GaAu₅Sc₆ (space group Cmmm, no. 65); optB88-vdW (remark: doubtful: it includes the strain energy of another functional's geometry); formation energy -0.84 eV per atom
PdTi₄S₈ (space group I4̄m2, no. 119); vdW-DF (remark: doubtful: it includes the strain energy of another functional's geometry); formation energy -1.39 eV per atom
AlGaHf (space group P4/nmm, no. 129); r²SCAN+SOC (remark: doubtful: it includes the strain energy of another functional's geometry); formation energy -0.45 eV per atom
La6AlCrO2 (space group Fm-3m); MS0; formation energy -1.20 eV per atom
ZrSnSe4 (space group P2/c); DFT (r2SCAN) (remark: doubtful: it includes the strain energy of another functional's geometry); formation energy -0.95 eV per atom
Al₂Ba₃GeSi (space group Imm2, no. 44); DFT (LDA) (remark: doubtful: it includes the strain energy of another functional's geometry); formation energy -0.52 eV per atom
Au6In2BiSb3 (space group Pm); DFT (r2SCAN); formation energy -0.11 eV per atom
Zn₆Mg₂SeSTe₆ (space group Cm, no. 8); DFT-PBEsol; formation energy -0.61 eV per atom
Si4SOSe6 (space group Cm); MACE-MPA-0+D3(BJ) (machine-learned potential); formation energy -0.69 eV per atom
W₄SeS₂Te₅ (space group Cm, no. 8); r²SCAN+rVV10; formation energy -0.34 eV per atom
Ga₃AlPd₁₀Mg₂ (space group Amm2, no. 38); PET-OMat-S (machine-learned potential); formation energy -0.67 eV per atom
Ir₃Mn (space group P6₃/mmc, no. 194); DFT (r2SCAN) (remark: not the ground state); formation energy -0.18 eV per atom
GaIn₃K₄S₈ (space group P1, no. 1); DFT (r2SCAN); formation energy -1.14 eV per atom
Au₅ScY₄ (space group P4/mmm, no. 123); vdW-DF3-opt2 (remark: doubtful: it includes the strain energy of another functional's geometry); formation energy -0.89 eV per atom
Cr₂₃C₆ (space group Fm3̄m, no. 225); DFT (r2SCAN); formation energy 0.10 eV per atom; vs measured: formation enthalpy = -0.13 eV/atom (298 K)
Ag3Cu4 (space group Cm); hybrid DFT (HSE06) (remark: doubtful: it includes the strain energy of another functional's geometry); formation energy 0.08 eV per atom